DFT results

## (111) facet of In2O3 in the bixbyite structure, hydroxylated to 3.4 bridging OH per nm², surface In atom (bonded to 5 O, and to N of the adsorbate; 1.6 Å below the adsorbate-free surface's top heavy atom) beside reacted Hf(NMe2)4 (turned into C8H25HfN4 (with H from the slab, on In and O)), coverage 0.56 × 10¹⁴ cm⁻²
HSE06 ΔSCF on r2SCAN+rVV10 geometries results
remark: its lab check passed, but had no case like this; its calibration, in a metal, may not carry over; other products may be lower
In 3d5/2 core ionization energy (relative to the vacuum level of the surface with no adsorbate, calibrated using one experimental peak): 448.49 eV

## a-InGaZnO4 with OH coverage of 6.9 nm⁻², In atom (in ClHInO; bonded to O and Cl, and to 3 O of the surface) of the adsorbed product of the step O-InCl2* + H2O → O-InCl(OH)* + HCl (earlier: InCl3 monomer binds at O-H and loses Cl as HCl), coverage 0.86 × 10¹⁴ cm⁻²
HSE06 ΔSCF on r2SCAN+rVV10 geometries results
remark: its lab check passed, but had no case like this; one small patch, and a learned potential made the glass; the surface is metastable, as it has a lower form; its calibration, in a metal, may not carry over; the product may have lower forms
In 3d5/2 core ionization energy (relative to the vacuum level of the surface with no adsorbate, calibrated using one experimental peak): 449.99 eV

## clean (111) surface of iridium, In atom (bonded to 3 Cl, and to Ir of the surface) of intact adsorbed InCl3, coverage 0.98 × 10¹⁴ cm⁻²
r2SCAN ΔSCF on r2SCAN+rVV10 geometries results
remark: its lab check passed, but had no case like this; its calibration, in a metal, may not carry over; at best metastable, as a reacted form is lower
In 3d5/2 core-level binding energy relative to EF (calibrated against one experimental peak): 444.08 eV

## hydroxylated MgO(111), with 13.1 bridging OH per nm², In atom (bonded to 3 C, and to O of the surface) of intact adsorbed InMe3, coverage 1.09 per nm²
HSE06 ΔSCF on r2SCAN+rVV10 geometries results
remark: its lab check passed, but had no case like this; its calibration, in a metal, may not carry over
In 3d5/2 core ionization energy (relative to the vacuum level of the surface with no adsorbate, calibrated using one experimental peak): 447.23 eV

## OH-terminated α-cristobalite SiO2(101) bearing 4.9 single Si–OH groups per square nanometer, In atom (bonded to 2 C and O, and to O of the surface) of intact adsorbed InMe2(OiPr), coverage 0.61 × 10¹⁴ cm⁻²
r2SCAN ΔSCF on r2SCAN+rVV10 geometries results
remark: its lab check passed, but had no case like this; its calibration, in a metal, may not carry over; at best metastable, as a reacted form is lower
In 3d5/2 core ionization energy (relative to the vacuum level of the surface with no adsorbate, calibrated using one experimental peak): 450.61 eV